1. orthorhombic Pca2_1 HfO2 with Y and Ti on 12.5% and 6.25% of the cation sites and compensating V_O on 3.12% of the O sites, zero pressure, one Hf26Y4Ti2O62 SQS: HSE06 (remark: the polar phase is strongly distorted) orientationally averaged static dielectric constant, clamped cell 22.9, low-frequency dielectric constant along [100], the long axis, at constant strain 19.6, ε_22(0), electronic plus ionic, at fixed strain 23.5, static relative permittivity ε_r along the polar c-axis at constant strain 25.4
2. ZrO2, tetragonal, S.G. P42/nmc, 6.25% of cation sites occupied by Ce, epitaxial constraint: polar phase (111), biaxial strain +1%, orientation of lowest energy for this phase, 1 SQS, Zr30Ce2O64: r2SCAN (remark: the same calculation in r2SCAN+rVV10 missed its lab check) orientationally averaged static dielectric constant, clamped cell 67.5, static ε_zz at fixed strain, z along the film normal and the fourfold axis at about 55° to z 41.5, minimum principal static dielectric constant (clamped, constant strain) 19.0, intermediate principal static dielectric constant (strain-clamped) 55.2, ε_max^S (static, largest principal value) 128.3
3. P21/c Hf0.5Zr0.5O2 co-doped with 3.12% La on the cation sublattice and 1.56% F on the anion sublattice, zero pressure, one Zr16Hf15LaO63F SQS: LDA orientationally averaged static dielectric constant, clamped cell 18.7, minimum principal static dielectric constant (clamped, constant strain) 15.3, intermediate principal static dielectric constant (strain-clamped) 19.5, ε_max^S (static, largest principal value) 21.2
4. TiO2 (anatase, 8 f.u.) with 4 of the Ti sites occupied by In and 2 of the O sites vacant, lowest-energy arrangement identified, zero stress, space group C2/m, ideal anatase setting with a ≤ b, monodomain, clamped (constant-strain) response at 0 K: r2SCAN+rVV10 with PBEsol's Born charges and ε∞ (remark: this method missed its lab check; the anatase cell is partly reconstructed) average static dielectric constant 13.7, static relative permittivity along the a axis 11.1, static dielectric tensor component ε_bb 14.1, static dielectric constant along c 15.8